First-principles data

SrCaCo₄Ga₂B₂ (space group C2) by HSE06 (remark: doubtful: it includes the strain energy of another functional's geometry) -> ΔH_f 0.1 eV/atom
(112̄0)-oriented Cu₂HfP₂ surface (space group P3̄m1), 9.4 Å slab by PBEsol -> surface energy σ 1.4 J/m2
La2AgGa2 (space group C2/m), neutral La vacancy (11-fold site), 30-atom cell, from the pure elements by PBEsol -> formation energy 2.9 eV
wurtzite ZnSe (space group P63mc), Sn substituting for Se, 1 in 18 by r2SCAN -> substitutional energy 4.1 eV
zinc-blende HgSe (space group F-43m), Au substituting for Hg, 1 in 16 by rev-vdW-DF2 -> calculated E_gap (HOMO-LUMO) 0.000 eV
PtAg₃ (space group R3̄m) by WC -> mean density of states in a window of roughly ±0.2 eV centred on E_F 0.338 states/eV per atom, average electron speed at the Fermi level 9.661 10⁵ m/s
Ge9Si5 (space group Imm2) by PBEsol -> calculated largest energy gap near the Fermi level 0.288 eV, calculated E_gap (HOMO-LUMO) 0.288 eV
Hf₂Zr₂VN₅ (space group R3̄m) by r2SCAN (remark: not the ground state; doubtful) -> lattice parameter along the a axis 3.184 Å, length of lattice vector c 38.41 Å
TiW6 (space group R-3m), neutral W vacancy (next to 3 Ti and 11 W), 28-atom cell by r2SCAN (remark: doubtful: the result may have an error that comes from the set-up or the analysis) -> average outward breathing displacement of the defect's nearest neighbours -0.021 Å
TaW₄S₈Se₂ (space group Cm), 2D sheet, 1L nanosheet by r2SCAN+D3(BJ)-ATM -> mean density of states in a window of roughly ±0.2 eV centred on E_F 0.219 states/eV per atom
Y₂ScAlO₆ (space group P2₁/c) by HSE06 -> lattice parameter along the a axis 5.283 Å, b 5.536 Å, length of lattice vector c 9.250 Å
(010)-oriented VHf₂NbC₄ surface (space group C2/m), 4.7 Å slab by GAM (remark: doubtful: it includes the strain energy of another functional's geometry) -> surface energy σ 3.0 J/m2
LaIr₂Zn₂B (space group P4/mmm) by LDA -> mean density of states in a window of roughly ±0.4 eV centred on E_F 0.289 states/eV per atom
In₃Ga₄AlSb₈ (space group Cm), Sb_In⁰ (site 1 of 3), 48-atom host supercell by r2SCAN -> average outward breathing displacement of the defect's nearest neighbours 0.125 Å, maximum host-atom displacement 0.258 Å
Ca₄PtBiO (space group I4mm), V_Bi⁰, 35-atom host supercell by PBEsol -> mean density of states in a window of roughly ±0.4 eV centred on E_F 0.374 states/eV per atom
RhPt₅ (space group Cmmm) by r2SCAN-L (remark: doubtful: it includes the strain energy of another functional's geometry) -> ΔH_f 0.0 eV/atom